Computed values

PET-MAD-S 1.6 (machine-learned potential) predicts that cubic NaCdAs (space group F-43m) has a VRH shear modulus G of 26.36 GPa, a VRH Young's modulus of 65.98 GPa, a c11 of 81.24 GPa, a c12 of 25.81 GPa, a c44 of 25.49 GPa and a ν_VRH of 0.252.
DFT-PBEsol predicts that LaInPo2 (space group Amm2) has a VRH shear modulus G of 26.30 GPa, a VRH Young's modulus of 66.73 GPa, a ν_VRH of 0.269, a longitudinal sound speed in the polycrystalline material of 3.093 km s⁻¹, a transverse acoustic velocity vT in polycrystalline form of 1.740 km s⁻¹ and an elastic Debye temperature θD of 181.3 K.
SevenNet-0 (machine-learned potential) gives monoclinic Ta4Pt4Si3Ge (space group Pm) a VRH shear modulus G of 9.07 GPa, a VRH Young's modulus of 26.80 GPa, a max. Γ phonon freq. (computed cell) of 372.9 cm-1, a ν_VRH of 0.477, a longitudinal sound speed in the polycrystalline material of 3.780 km s⁻¹ and a transverse acoustic velocity vT in polycrystalline form of 0.786 km s⁻¹.
PET-OMat-S (machine-learned potential) gives orthorhombic Cs2PtBi2 (space group Cmcm) a VRH shear modulus G of 5.97 GPa, a VRH Young's modulus of 15.65 GPa, a ν_VRH of 0.311, a longitudinal sound speed in the polycrystalline material of 1.805 km s⁻¹, a transverse acoustic velocity vT in polycrystalline form of 0.945 km s⁻¹ and an elastic Debye temperature θD of 89.36 K.
DFT-PBEsol predicts that orthorhombic Li6Be3SiGe2 (space group Imm2) has a VRH shear modulus G of 58.83 GPa, a VRH Young's modulus of 134.7 GPa, a max. Γ phonon freq. (computed cell) of 504.0 cm-1, a mixing energy relative to Li2BeSi and Li2BeGe in the F-43m structure of 0.012 meV atom⁻¹, a ν_VRH of 0.145 and a longitudinal sound speed in the polycrystalline material of 7.157 km s⁻¹.
PET-OMat-S (machine-learned potential) predicts that NbNiAl2 (space group I-4m2) has a VRH shear modulus G of 46.19 GPa, a VRH Young's modulus of 124.4 GPa, a c11 of 186.6 GPa, a c12 of 135.7 GPa, a c13 of 99.71 GPa and a c33 of 177.2 GPa.
PET-MAD-S 1.6 (machine-learned potential) gives trigonal Hf8C3As2N3 (space group P-3m1) a VRH shear modulus G of 143.0 GPa, a VRH Young's modulus of 345.4 GPa, a c11 of 363.0 GPa, a c12 of 104.9 GPa, a c13 of 119.5 GPa and a c33 of 361.5 GPa.
MACE-MPA-0 (machine-learned potential) predicts that orthorhombic PtZn3 (space group Pmmn) has a VRH shear modulus G of 39.83 GPa, a VRH Young's modulus of 107.9 GPa, a ν_VRH of 0.354, a longitudinal sound speed in the polycrystalline material of 3.959 km s⁻¹, a transverse acoustic velocity vT in polycrystalline form of 1.879 km s⁻¹ and an elastic Debye temperature θD of 258.7 K.
PET-MAD-S 1.6 (machine-learned potential) gives orthorhombic Ca4TeSF4 (space group Cmmm) a VRH shear modulus G of 28.92 GPa, a VRH Young's modulus of 75.19 GPa, a max. Γ phonon freq. (computed cell) of 389.1 cm-1, a mixing energy relative to Ca2TeF2 and Ca2SF2 in the I4/mmm structure of 19.46 meV atom⁻¹, a ν_VRH of 0.300 and a longitudinal sound speed in the polycrystalline material of 5.294 km s⁻¹.
SevenNet-0 (machine-learned potential) predicts that tetragonal ScPd4Au3 (space group I4/mmm) has a VRH shear modulus G of 31.01 GPa, a VRH Young's modulus of 86.85 GPa, a c11 of 179.4 GPa, a c12 of 117.9 GPa, a c13 of 136.9 GPa and a c33 of 164.2 GPa.
MACE-MPA-0 (machine-learned potential) predicts that tetragonal Fe2Co5RuGa8 (space group I4/mmm) has a VRH shear modulus G of 70.56 GPa, a VRH Young's modulus of 184.4 GPa, a max. Γ phonon freq. (computed cell) of 253.1 cm-1, a mixing energy relative to FeCo3Ga4 and FeRu3Ga4 in the P4/mmm structure of 1.208 meV atom⁻¹, a ν_VRH of 0.306 and a longitudinal sound speed in the polycrystalline material of 5.314 km s⁻¹.
DFT-PBEsol predicts that orthorhombic BaSn2Te3 (space group Pmc21) has a VRH shear modulus G of 17.14 GPa, a VRH Young's modulus of 43.56 GPa, a ν_VRH of 0.271, a longitudinal sound speed in the polycrystalline material of 2.977 km s⁻¹ and a transverse acoustic velocity vT in polycrystalline form of 1.669 km s⁻¹.
PET-OMAD-S (machine-learned potential) predicts that tetragonal La4PdZn (space group P4/mcc) has a VRH shear modulus G of 10.29 GPa, a VRH Young's modulus of 28.43 GPa, a c11 of 62.18 GPa, a c12 of 41.70 GPa, a c13 of 31.98 GPa and a c33 of 41.78 GPa.
DFT-PBEsol predicts that cubic KSrRhH6 (space group F-43m) has a VRH shear modulus G of 20.11 GPa, a VRH Young's modulus of 50.77 GPa, a c11 of 64.56 GPa, a c12 of 21.14 GPa and a c44 of 19.11 GPa.
DFT-PBEsol gives orthorhombic Fr3KBr3Cl (space group Amm2) a VRH shear modulus G of 5.78 GPa, a VRH Young's modulus of 15.10 GPa, a max. Γ phonon freq. (computed cell) of 123.4 cm-1, a mixing energy relative to Fr3KBr4 and Fr3KCl4 in the Cmmm structure of 5.244 meV atom⁻¹, a ν_VRH of 0.307 and a longitudinal sound speed in the polycrystalline material of 2.132 km s⁻¹.
MACE-MPA-0 (machine-learned potential) gives BaLaAu2Zn2 (space group P-3m1) a VRH shear modulus G of 18.53 GPa, a VRH Young's modulus of 49.02 GPa, a c11 of 80.62 GPa, a c12 of 41.50 GPa, a c13 of 33.01 GPa and a c33 of 52.63 GPa.